Calculated properties

At the HSE06 on r²SCAN geometries level, an O vacancy (charge +1; the missing O was bonded to 1 In and 1 Ga; nearest metals Ga at 1.9 Å, In at 1.9 Å, In at 3.2 Å, Zn at 3.5 Å and Zn at 3.9 Å) in InGaZnO4 (amorphous, low density, 4.75 g/cm³) (remark: not checked against measurements; a learned potential made the glass; this form is never the stable one in HSE06) shows a standard deviation σ of the entire In, Ga and H hyperfine pattern in ESR of 173.8 mT, a standard deviation σ of the entire In, Ga and H hyperfine pattern in ESR after removing the nucleus with the largest contribution of 39.5 mT and a participation ratio (PR) of the spin density as a fraction of a roughly 170-atom cell of 0.042. At the ωB97M-V//ωB97X-D3(BJ) level, H atom loss from gaseous (CH2SiH3)2 to form SiH3CH2CH2SiH2 (parent molecule: 1,4-disilabutane) (remark: not checked against measurements) shows a bond dissociation energy at 0 K of 3.95 eV. At the DFT-r2SCAN level, Ni_i migration in polar orthorhombic HfO2 (space group Pca2_1, no. 29) (path: the lowest for long-range travel along one line, charge +2) (remark: the supercell may bias an open shell's anisotropy; a doubtful electronic state; not checked against measurements) shows a diffusion barrier at -1.5% volume change under isotropic (hydrostatic) strain of 2.303 eV, a diffusion barrier at +1.5% volume change under isotropic (hydrostatic) strain of 2.312 eV, a diffusion barrier at +2% equibiaxial strain in the (001) plane of 2.371 eV, a hopping barrier at ε = -1% under uniaxial stress σ ∥ [100] of 2.312 eV and a hopping barrier at ε = +1% under uniaxial stress σ ∥ [100] of 2.297 eV. At the DFT-r2SCAN level, an In atom (bonded to 6 O at 2.13 to 2.26 Å) in amorphous In2O3 (defect-free, quenched sample 4) (remark: such values missed their lab check, which had only other elements; a learned potential made the glass) shows a C_Q(¹¹⁵In) of 118 MHz and a η (EFG) of 0.88. At the HSE06 on r²SCAN+rVV10 geometries level, antipolar orthorhombic (Pbca) Hf0.5Zr0.5O2 doped with 6.25 cat.% Pb, charge-compensated by oxygen vacancies on 3.12% of the O sites (unstressed, disorder represented by a single Hf15Zr15Pb2O62 quasirandom cell) (remark: not checked against measurements) shows an energy difference from the polar Pca2_1 phase, E − E(Pca2_1) of -10.4 meV per formula unit. At the ωB97X-D3(BJ) level, the product complex of the gas-phase ligand exchange NbBr5 + AlH(CH3)2 → NbHBr4 + Al(CH3)2Br (singlet) shows a scissile Nb–Br bond distance of 2.70 Å, a Mayer bond order (MBO) of the Nb–Br bond cleaved during the reaction of 0.65, a scissile Al–H bond distance of 2.90 Å, a Mayer bond order (MBO) of the Al–H bond cleaved during the reaction of 0.00, a Nb-H bond distance (bond that forms during the reaction) of 1.71 Å and a Nb-H Mayer bond order (bond formed by the reaction) of 0.92. According to r²SCAN+rVV10, a Pca2_1 ZrO2 (110) slab in vacuum (8 cation layers) (polar axis along c, 3 HCl adsorbed on each surface per 37 Å² cell) (remark: the same calculation in HSE06 missed its lab check; sensitive to the arrangement of H; the k-mesh can miss a band edge) has a bulk-referenced ionization potential (average of the two surfaces) of 8.66 eV. According to RPBE, the Mo (bcc) grain boundary (Σ3, twist, (110) plane) with Cu solute (solute coverage of one atom per 0.84 nm²) (remark: only its sign in r2SCAN was checked against measurements) has a ΔW_sep per solute atom (Rice-Wang), solute at the most stable site of either fracture surface, negative for embrittlement of -0.61 eV.